Computed values

According to r2SCAN+rVV10, Ba₃Si₂B₆O₁₆ (P1̄) has an incompressibility of 92 GPa.
At the r²SCAN level, HfTi₂Mn (Immm) shows an incompressibility of 140 GPa.
According to r²SCAN, the (001) surface of MoAl₂ (Fddd) has a work function Φ of 4.31 eV.
At the r²SCAN level, LaCu₃Al₂ (Cmmm) shows a shear elastic modulus of 55 GPa and an E of 140 GPa.
At the r2SCAN+rVV10 level, zinc aluminum selenide (ZnAl₂Se₄) (I4̄) shows a density of 4.35 g/cm3, an energy above the lowest-energy combination of other phases of -28 meV atom⁻¹ and an atomization energy per atom of 3.83 eV atom⁻¹. As measured, it has a density of 4.37 g/cm³ (direct experimental density, not x-ray).
At the DD-r2SCANH with spin-orbit coupling level, Ba₂La(CO₃)₃F (P2₁/m) shows an offset of the lowest direct gap above the band gap computed with DD-r²SCANH of 0.21 eV.
According to r2SCAN+rVV10, indium antimonate (InSbO₄) (Cmmm) has a cell volume per atom of 12.2 Å3/atom.
According to r2SCAN+U, kotoite-type manganese orthoborate has an incompressibility of 133 GPa.
According to r²SCAN, the (001) surface of YZrSb (I4/mmm) has a work function Φ of 2.41 eV.
According to r2SCAN+rVV10, ScTiP (P4/nmm) has a cell volume per atom of 16.5 Å3/atom.
At the r2SCAN+rVV10 level, Ta₂Cr (I4/mmm) shows an E_surf for the lowest-energy termination of the most easily formed face of 3.00 J/m² and a WF of the most easily formed facet in its most stable termination of 4.28 eV.
At the r²SCAN level, Er₄SiTe₃ (Cmmm) (remark: 4f moments left out) shows a net magnetic moment μ of 0.00 Bohr magnetons per atom.